DFT results

amorphous oxide with a metal composition of In:Ga:Zn = 2:1:3, In atom (bonded to 5 O at 2.07 to 2.24 Å), melt-quench model no. 4, without defects by HSE06 on r²SCAN geometries (remark: such values missed their lab check, which had only other elements; a learned potential made the glass) -> QCC C_Q for In-115 255 MHz
amorphous In-Zn oxide (In:Zn = 5:1), In atom (bonded to 5 O; 3.73 Å from the defect) at two interstitial H from a split H2 (charge 0; as one H on metal and a hydroxyl; the metals nearest to either H are In at 1.8 Å, Zn at 2.3 Å, In at 2.6 Å, In at 2.8 Å and In at 3.2 Å) by r²SCAN (remark: such values missed their lab check, which had only other elements; a learned potential made the glass) -> QCC C_Q for In-115 245 MHz, asymmetry parameter of the nuclear quadrupole interaction 0.84
amorphous oxide with a metal composition of In:Ga:Zn = 4:1:1, In atom (bonded to 5 O at 2.09 to 2.32 Å), melt-quench model no. 5, without defects by r²SCAN (remark: such values missed their lab check, which had only other elements; a learned potential made the glass) -> QCC C_Q for In-115 -216 MHz, asymmetry parameter of the nuclear quadrupole interaction 0.73
a-InZnO (In:Zn = 1:1), In atom (bonded to 5 O; to 6 O without the defect; 2.66 Å from the defect) at an O vacancy (charge +2; the missing O was bonded to 3 In and 1 Zn; nearest metals Zn at 1.8 Å, In at 2.5 Å, In at 2.7 Å, In at 2.7 Å and Zn at 3.0 Å) by HSE06 on r²SCAN geometries (remark: such values missed their lab check, which had only other elements; a learned potential made the glass; includes a lasting rearrangement of the glass) -> QCC C_Q for In-115 -334 MHz